- transition state of the gas-phase ligand metathesis of CrO2Cl2 with SiH2I2 yielding CrO2ClI and SiH2ClI, singlet path: ωB97X-D3(BJ) Cr-Cl distance (breaking bond) 2.42 Å, Mayer bond index of the breaking Cr···Cl bond 0.60, Si-I distance (breaking bond) 2.69 Å, Mayer bond index of the breaking Si···I bond 0.64, bond-forming Cr···I distance 2.63 Å, Mayer's bond order for the nascent chromium-iodine bond 0.83